Computed values

Within r2SCAN, an O atom (bonded to 1 In and 2 Zn; 3.31 Å from the defect) at interstitial H (charge +1; as a hydroxyl; nearest metals Zn at 2.5 Å, Zn at 2.5 Å, Zn at 2.6 Å, Ga at 3.1 Å and In at 3.6 Å) in amorphous In-Ga-Zn oxide (In:Ga:Zn = 1:3:6) (remark: such values missed their lab check; a learned potential made the glass; includes a lasting rearrangement of the glass) is found to have a quadrupole coupling C_Q of ¹⁷O of 4.72 MHz and a field-gradient asymmetry η of 0.37.
Within r2SCAN + T-matrix, substitutional S on the O site in β-gallium oxide in C2/m (3-coordinated O site (2 octahedral Ga neighbours), q = +2, off-center S) (remark: not checked against measurements; the defect's scattering is probably a little low; a charged defect's resonance can depend on the cell's size) is found to have a lowest resonant phonon-scattering frequency (sharp or broad, from the scattering phase shifts) of 2.7 THz.
An O atom (bonded to 1 In, 1 Ga and 1 Zn; to 2 In, 1 Ga and 1 Zn without the defect; 2.87 Å from the defect) at an O vacancy holding one H (charge +1; as H on metal; the missing O was bonded to 2 In and 2 Zn; nearest metals In at 1.8 Å, In at 2.1 Å, Zn at 2.4 Å, Zn at 2.7 Å and Zn at 2.9 Å) in amorphous phase of In-Ga-Zn-O with 5:1:6 cation stoichiometry was studied in r2SCAN (remark: not checked against measurements; a learned potential made the glass; includes a lasting rearrangement of the glass; without the cell's charged background, about 0.2 eV higher per unit of positive charge; with the core hole its sign may differ), where its initial-state O 1s binding-energy shift (relative to its element's mean in the defect-free film) equals -0.07 eV and its initial-state O 1s binding-energy shift (relative to the same atom without the defect) equals -0.19 eV.
Within r2SCAN, an O atom (bonded to 1 In, 2 Ga and 1 Zn; to 1 In and 2 Ga without the defect; 2.95 Å from the defect) at an O vacancy with one H 4.2 Å away (charge -1; as H on metal; the missing O was bonded to 2 In and 1 Zn; the metals nearest to the vacant site are In at 1.6 Å, In at 1.8 Å, Zn at 2.2 Å, Zn at 2.6 Å and In at 3.4 Å) in low-density a-InGaZnO$_4$ (ρ = 5.24 g/cm³) (remark: such values missed their lab check; a learned potential made the glass; metals trap two of the electrons, and in HSE06 such forms are almost never as stable as charge +1) is found to have a quadrupole coupling C_Q of ¹⁷O of -3.34 MHz and a field-gradient asymmetry η of 0.58.
Within r2SCAN+rVV10, a tetragonal P4mm KNbO$_3$(001) slab between two Ni-terminated NiAl(001) contacts held at the same potential (16 cation planes thick, ending in NbO2 below and KO above, CsCl-type NiAl strained to fit the film, abrupt single-domain model, polarized toward the top interface, reached by spontaneous reversal from the opposite polarity, planes counted from the interface that the polarization points away from) (remark: not checked against measurements) is found to have a density of states at the Fermi level in cation plane 1 of 0.20 per eV per cation, a density of states at the Fermi level in cation plane 2 of 0.0029 per eV per cation, a density of states at the Fermi level in cation plane 3 of 0.013 per eV per cation, a density of states at the Fermi level in cation plane 4 of 0.00017 per eV per cation, a density of states at the Fermi level in cation plane 5 of 0.0014 per eV per cation and a density of states at the Fermi level in cation plane 6 of 1.8e-05 per eV per cation.
Substitutional vanadium on the Si site neighboring substitutional S on the C site in 4H-silicon carbide in P6$_3$mc (4H polytype, charge 0, spin 3/2, on the quasi-cubic site of C and the quasi-cubic site of Si, about Cs symmetry, nucleus: C with 3 Si at 1.81 to 1.83 Å and 1 V at 2.04 Å, 2.04 Å from the atom with the most spin, mean of 2 alike) was studied in DD-PBE0 on HSE06 geometries, where its isotropic ¹³C hyperfine coupling a equals -8.61 MHz, its axial ¹³C hyperfine coupling b (A∥ = a + 2b) equals -0.84 MHz and its net spin on the atom (in its Voronoi cell) equals 0.043 electrons.
cubic BN (F-43m) with Mg on 3.12% of the B sites (2.7×10²¹ cm⁻³) (periodic array of neutral dopants, at the undoped r2SCAN lattice, no spin-orbit coupling) was studied in HSE06 on r2SCAN geometries (remark: not checked against measurements; its carriers are neither clearly free nor bound; the valence band edge is ill-defined), where its shift on doping of the lowest level into which the valence band edge splits (minority spin) equals -0.636 eV, its spectral weight of the lowest level into which the valence band edge splits (minority spin) equals 33 %, its shift on doping of the second-lowest level into which the valence band edge splits (minority spin) equals 0.518 eV and its spectral weight of the second-lowest level into which the valence band edge splits (minority spin) equals 64 %.
the reaction CH3CH2OH* → CH3CHOH* + H* on Ru(0001) precovered with 1.3 hfac per nm² (1.59 nm² cell, hfac: hexafluoroacetylacetonate) was studied in rev-vdW-DF2, where its C-H distance in the transition state (breaking bond) equals 1.59 Å, its magnitude of the transition state's imaginary frequency (rigid slab) equals 876 cm-1, its net Bader charge on the adsorbate in the transition state equals -0.02 e and its zero-point correction to the forward barrier equals -0.18 eV.
Al(N(CH3)2)(Me-amd) adsorbed on Al/Cu-terminated θ-CuAl2(101) (Me-amd: N,N'-dimethylacetamidinate) was studied in RPBE//rev-vdW-DF2 (remark: the same calculation in rev-vdW-DF2 missed its lab check), where its formation energy (against Al(s), CH4(g), NH3(g) and H2(g)) equals 5.92 eV.
V_O with 2 added H near the a-HfO$_2$/a-SiO$_2$ interface (in the amorphous SiO$_2$, 1.5 Å away from interface 1) was studied in r2SCAN (remark: one site in one model; shallow levels aren't counted; the passivant doesn't stay bonded at the defect; includes a wider rearrangement of the stack; its depth differs with its charge), where its stable charge with the Fermi level at the VBM of amorphous HfO2 equals 4 e and its stable charge with the Fermi level at the CBM of amorphous HfO2 equals 0.00 e.
Substitutional Zn on the Ga site neighboring substitutional B on the Ga site in zinc-blende gallium arsenide (charge -1, Cs symmetry, local vibrational mode: the highest of 3) was studied in r2SCAN, where its isotope shift of the harmonic wavenumber (¹⁰B in place of ¹¹B at the defect's B) equals 23.2 cm-1.
Within HSE06 on r2SCAN geometries, a Zn atom (bonded to 4 O; to 5 O without the defect; 2.28 Å from the defect) at an O vacancy holding one H (charge -1; as H on metal; the missing O was bonded to 1 Ga and 3 Zn; nearest metals Ga at 1.7 Å, Zn at 1.8 Å, Zn at 2.3 Å, Zn at 2.6 Å and Zn at 3.1 Å) in amorphous Ga-Zn-O with Ga:Zn = 1:5 (remark: such values missed their lab check; a learned potential made the glass; it may ionize in a larger cell; metals trap two of the electrons, and in HSE06 such forms are almost never as stable as charge +1) is found to have a quadrupole coupling C_Q of ⁶⁷Zn of 23.2 MHz.
Within LC-ωPBE-D3(BJ)/SMD//B3LYP-D4, the aqueous cleavage of the Ge-O bond of Ge(OH)2F-OSiH3 (a cluster model of SiGe's oxide) by H3PO4 (3 further explicit waters, etchant at 1 mol/L, associative path) (remark: this method missed its lab check) is found to have a Gibbs energy barrier at 25 °C (largest rise from the reactants or any minimum reached first) of 55.9 kJ/mol and a log10 of the Eyring rate per bond in s⁻¹ (25 °C, 1 mol/L of etchant) of 3.0.
the aqueous-phase conversion of [Te(HPO$_4$)(OH)$_5$]⁻ to [Te(PO$_4$)(OH)$_5$]²⁻ with release of H⁺ (ligand, in any protonation state: phosphate) was studied in ωB97M-V/C-PCM//B3LYP-D4 with no outer waters and a literature proton hydration energy (remark: the same calculation in ωB97M-V/SMD missed its lab check), where its pKa at 25 °C equals 8.8.
Within rev-vdW-DF2, CH$_3$C(CH$_2$)CH$_3$ loss from adsorbed Cu(CH$_3$C(CH$_2$)CH$_3$) to give Cu* + CH$_3$C(CH$_2$)CH$_3$* on Al/Cu-terminated η2-CuAl(001) (b < c < a setting) (remark: this method puts whole depositions too far uphill) is found to have a reaction energy (each species adsorbed separately) of -0.08 eV.
An In atom (bonded to 4 O and 1 H; to 5 O without the defect; 1.93 Å from the defect) at an O vacancy with one H 3.7 Å away (charge -1; as H on metal; the missing O was bonded to 2 In and 1 Ga; the metals nearest to the vacant site are In at 2.0 Å, In at 2.0 Å, In at 3.4 Å, In at 3.4 Å and In at 3.5 Å) in amorphous In-Ga-O with In:Ga = 3:1 was studied in r2SCAN (remark: such values missed their lab check, which had only other elements; a learned potential made the glass; metals trap two of the electrons, and in HSE06 such forms are almost never as stable as charge +1), where its quadrupole coupling C_Q of ¹¹⁵In equals -110 MHz and its field-gradient asymmetry η equals 0.22.
Within RPBE//rev-vdW-DF2, the reaction Ru(tmm)(CO)3* → Ru(tmm)(CO)2* + CO* on Al-terminated RuAl(100) precovered with 3.1 CH3CH(CH2)CH3 per nm² (1.61 nm² cell, tmm: trimethylenemethane) (remark: any barrier to entering the layer is left out) is found to have an energy of the transition state relative to the gas-phase reactant of 2.38 eV.
Within r2SCAN, an O atom (bonded to 2 In, 1 Ga and 1 Zn; 2.90 Å from the defect) at an O vacancy holding one H (charge -1; as H on metal; the missing O was bonded to 1 In, 1 Ga and 2 Zn; nearest metals Ga at 1.7 Å, Zn at 1.9 Å, Zn at 1.9 Å, In at 2.6 Å and Ga at 3.2 Å) in amorphous In-Ga-Zn oxide (In:Ga:Zn = 4:2:3) (remark: such values missed their lab check; a learned potential made the glass; metals trap two of the electrons, and in HSE06 such forms are almost never as stable as charge +1) is found to have a quadrupole coupling C_Q of ¹⁷O of -2.14 MHz and a field-gradient asymmetry η of 0.48.
the reaction Al(CH3)2(Cp)* → Al(CH3)(Cp)* + CH3* on Al-terminated D023-ZrAl3(110) was studied in harmonic transition-state theory on optB88-vdW//rev-vdW-DF2 (remark: the same calculation in rev-vdW-DF2 missed its lab check on barriers; the saddle has no imaginary mode on a rigid slab), where its log10 of the forward rate constant in s⁻¹ (200 °C) equals 12.4, its log10 of the forward rate constant in s⁻¹ (300 °C) equals 12.4, its log10 of the forward rate constant in s⁻¹ (400 °C) equals 12.4, its log10 of the backward rate constant in s⁻¹ (300 °C, per site at unit coverages) equals 10.4 and its log10 of the reaction probability per collision from the gas (300 °C) equals 0.0.
Within PBEsol on r2SCAN geometries, an added Ru atom in a-CaMgSi$_2$O$_6$ (q = +1 e, Fermi level in mid-gap, arithmetic mean over the global-minimum sites of the cells) (remark: not checked against measurements; a learned potential made the glass) is found to have a solution energy (against bulk Ru) of 4.33 eV and a solution energy (against a free Ru atom) of -3.44 eV.
The band of the antisymmetric C-H stretch of CH3 bonded to N (2 modes per cell) at the reacting site after the step SiMe3(NMe2) → SiMe3* + NMe2* on uncovered (100) face of copper (cell area 1.0 nm²) was studied in rev-vdW-DF2 (remark: such values missed their lab check in r2SCAN+rVV10; the product may have lower forms), where its harmonic wavenumber (intensity-weighted mean) equals 2909 cm-1.
A Zn atom (bonded to 5 O; to 4 O without the defect; 3.97 Å from the defect) at an O vacancy (charge 0; the missing O was bonded to 1 In and 3 Zn; nearest metals In at 1.7 Å, Zn at 1.8 Å, Zn at 2.1 Å, Zn at 2.5 Å and In at 3.3 Å) in amorphous In-Zn-O with In:Zn = 1:3 was studied in r2SCAN (remark: not checked against measurements; a learned potential made the glass; it may ionize in a larger cell; with the core hole its sign may differ), where its initial-state Zn 1s binding-energy shift (relative to its element's mean in the defect-free film) equals -0.16 eV and its initial-state Zn 1s binding-energy shift (relative to the same atom without the defect) equals 0.02 eV.
Within RPBE//rev-vdW-DF2, the reaction SiH2I2* → SiH2I* + I* on Si-terminated IrSi(011) (axes b < a < c) precovered with 2.5 CH2CHCH2 per nm² (surface cell area 1.57 nm²) (remark: the saddle is mainly another motion than the bond's breaking) is found to have a reverse activation barrier from the separately adsorbed products of 2.56 eV.
gaseous Si(NH2) (name: amidosilicon) was studied in binary-encounter-Bethe (BEB) theory on G0W0 levels//ωB97X-D3(BJ) (remark: not checked against measurements), where its total electron-impact ionization cross section at 50 eV equals 6.90 Å², its total electron-impact ionization cross section at 70 eV equals 6.87 Å², its total electron-impact ionization cross section at 100 eV equals 6.37 Å², its total electron-impact ionization cross section at 200 eV equals 4.75 Å², its total electron-impact ionization cross section at 500 eV equals 2.67 Å² and its total electron-impact ionization cross section at 1000 eV equals 1.59 Å².
An O atom (bonded to 4 In; 3.57 Å from the defect) at an O vacancy (charge +2; the missing O was bonded to 3 In; nearest metals In at 2.2 Å, In at 2.4 Å, In at 2.7 Å, Zn at 2.9 Å and In at 3.4 Å) in amorphous In-Zn-O with In:Zn = 5:1 was studied in r2SCAN (remark: such values missed their lab check; a learned potential made the glass), where its quadrupole coupling C_Q of ¹⁷O equals 2.26 MHz and its field-gradient asymmetry η equals 0.87.
bond scission in Si$_3$H$_8$* to give SiH$_3$SiH$_2$* and SiH$_3$* on Si-terminated NbSi$_2$(10$\bar{1}$2) with a pre-existing Br adlayer of 6.5 atoms per nm² (surface cell area 1.53 nm²) was studied in optB88-vdW//rev-vdW-DF2 (remark: the same calculation in rev-vdW-DF2 missed its lab check on clean surfaces' barriers; the surface itself rearranges; the layer rearranges into a higher form than its reference, and a lower one may exist; an adsorbed state may be short-lived; only an estimate, as no saddle converged), where its reverse activation barrier from the separately adsorbed products equals 2.60 eV.
aqueous-phase scission of the silicon–germanium bond in SiH$_2$(GeH$_3$)-GeH$_3$ (a molecular model for SiGe) by the OH⁻ ion (6 additional explicit water molecules, 1 M etchant, associative mechanism) was studied in B3LYP-D4/C-PCM (remark: this method missed its lab check; ωB97M-V's barriers for Ge and SiGe are far above those from measured etch rates), where its Gibbs energy rise at 25 °C (between the two points that set ωB97M-V's barrier) equals 75.5 kJ/mol.
polar orthorhombic Hf$_{0.5}$Zr$_{0.5}$O$_2$ (space group 29) with cation-site Ca at 6.25% and compensating O vacancies on 3.12% of the O sublattice (ε = +2% (biaxial), (111) film, Hf$_{15}$Zr$_{15}$Ca$_2$O$_{62}$ SQS supercell, uniform P reversal, oxygen moving across the cation planes via a Pbcm structure) was studied in r2SCAN+rVV10, where its mean travel of the anions relative to the cations equals 0.753 Å and its effective charge of an anion over its travel equals -1.99 e.
Sn-doped InGaZnO$_4$ (R3m, 6.25% of Zn sites, 7.7×10²⁰ cm⁻³) (periodically doped crystal, Ga and Zn segregated by layer, neutral dopants, cell held at the pristine r2SCAN size and shape, no spin-orbit interaction) was studied in r2SCAN (remark: the same calculation in HSE06 missed its lab check), where its optical effective mass of the electrons equals 0.507 m_e and its unscreened plasma energy equals 2.04 eV.
a Fe monomer at a close-packed step on Ag(100) was studied in r2SCAN+rVV10 (remark: the adatom is metastable, as it's lower once it enters or rearranges the surface), where its energy at the step's foot relative to the terrace equals -0.388 eV.
Within ωB97M-V/SMD//B3LYP-D4, the second transition state of Si-Ge bond rupture in the wet etching of SiGe by aqueous HF$_2$⁻ (cluster model SiF$_3$-Ge(SiH$_3$)$_3$) (3 further explicit waters, etchant at 1 mol/L, associative path; at this point: Si-F forms and H transfer) is found to have a Si-Ge Wiberg bond order (bond to the leaving group) of 0.80, an intrinsic atomic orbital charge on the central Si of 1.75 e, an intrinsic atomic orbital charge on the leaving Ge of -0.36 e and a Si-F Wiberg bond order (forming bond) of 0.13.
Within ωB97M-V//ωB97X-D3(BJ), dissociative electron attachment to gas-phase LaCl$_3$(CO) producing LaCl$_3$⁻ and CO (remark: not checked against measurements) is found to have a thermochemical threshold energy at 0 K of -0.89 eV.